Simulation summary

- tetragonal Ruddlesden-Popper Sr₃Hf₂O₇, at 5 GPa: DFT-PBE computed smallest valence-to-conduction band gap at the same k-point 3.893 eV
- PdTe2 [P-3m1], +3.38% shear strain between [1-100] and [0001]: LDA+SOC average DOS within approximately ±0.2 eV of the Fermi level 0.489 states/eV per atom
- Rb2ZnV2O7 [Cc]: DFT-r2SCAN maximum local spin moment 0.000 Bohr magnetons
- WVO4 [P21/c], -0.8% biaxial strain in the (010) plane: DFT-PBE computed VBM–CBM gap 0.00 eV
- Ag₂SeBr₆ [Fm3̄m, #225]: DFT-r2SCAN (remark: without LO-TO splitting) top zone-centre optical mode 227 cm⁻¹
- K₃NaTe₂O₆ [P3̄, #147]: DFT-PBEsol electron band mass 1.17 m_e
- Cs2HgCl4 [P21], -0.8% biaxial strain in the (010) plane: DFT-PBEsol maximum first-shell bond length around cesium 4.344 Å, out-of-plane strain ε⊥ for the (010) orientation 0.576 %
- GaAlNAs [P3m1]: PET-OMat-S (machine-learned potential) cell volume per atom 17.0 Å³/atom
- ordered Hf₀.₂₅Zr₀.₇₅O₂ [Amm2, #38], biaxially strained by -1% in the (001) plane: DFT-r2SCAN computed VBM–CBM gap 4.77 eV
- Ge3S2Te [I4/mmm]: DFT (LDA) (remark: without LO-TO splitting) top zone-centre optical mode 185 cm⁻¹
- PtNi₃Si₄ [Pm, #6]: DFT-PBE average DOS within approximately ±0.2 eV of the Fermi level 0.308 states/eV per atom
- NbMoN₂ [P3̄m1, #164], biaxially strained by -1% in the (0001) plane: DFT-r2SCAN average DOS within approximately ±0.2 eV of the Fermi level 0.383 states/eV per atom, ⟨vF⟩ 6.178 10⁵ m/s, strain-induced change in total energy 4.653 meV atom⁻¹, mean in-plane normal stress in the tension-positive convention -7.085 GPa